Simulation summary

| compound | symmetry | theory | total magnetic moment per atom [μ_B/atom] |
|---|---|---|---|
| RhOF | P2$_{1}$/c, #14 | r2SCAN | 0.0 |
| Ni2ZnGe | Fm-3m | r2SCAN | 0.0 |
| CuAuTa$_{2}$Se$_{5}$ | Pm, #6 | r2SCAN+rVV10 | 0.0 |
| Mn$_{4}$Rh$_{2}$PdPt | I4/mmm, #139 | r2SCAN | 0.0 |
| FeCoAl$_{4}$ | C2/m, #12 | r2SCAN | 0.2 |
| NbSiO$_{4}$ | P1, #1 | r2SCAN | 0.0 |
| ordered HfNbMn$_{3}$Ga$_{0.5}$Al$_{0.5}$ | P$\bar{3}$m1, #164 | r2SCAN | 0.0 |
| Ba$_{2}$FeCrO$_{5}$ | P$\bar{6}$m2, #187 | r2SCAN+U | 0.0 |
| Ti$_{2}$VSiP$_{5}$ | P4/nmm, #129 | r2SCAN+rVV10 | 0.0 |
| Ti2NbO5 | Cc | r2SCAN+U | 0.1 |
| BaNi$_{2}$SiO$_{6}$ | P1, #1 | r2SCAN+U | 0.0 |
| Bi$_{2}$RuO$_{5}$ | P$\bar{1}$, #2 | r2SCAN+rVV10 | 0.0 |